DFT results

formula & symmetry & method & K$_{0}$ [GPa] \\
\hline
Pb4CdTe5 & Immm & PBEsol & 46 \\
ZrAgGa$_{5}$ & P4/mmm & PET-OMat-S (machine-learned potential) & 76 \\
Ba$_{5}$Sb$_{2}$P$_{2}$ & Cc & PET-OMAD-S (machine-learned potential) & 32 \\
CuFeSb & P4/nmm & PET-OMat-S (machine-learned potential) & 92 \\
Sc$_{2}$InYN$_{4}$ & P2/m & LDA & 204 \\
K$_{2}$Sb$_{2}$STe$_{2}$Se & P1 & PET-OMAD-S (machine-learned potential) & 13 \\
Zr$_{8}$Pt$_{2}$CuNi & I4/mmm & EAM (force field) & 118 \\
PtCuAl$_{2}$ & Cmme & PET-MAD-S 1.6 (machine-learned potential) & 141 \\
TiCr$_{2}$SiC$_{4}$ & P3m1 & HSE06 & 217 \\
NbPd$_{3}$Zn$_{2}$ & P4/mmm & MACE-MPA-0 (machine-learned potential) & 152 \\
YLuAgO$_{2}$ & I4mm & PBEsol & 88 \\
LiCdAs & P6$_{3}$mc & PBEsol & 51 \\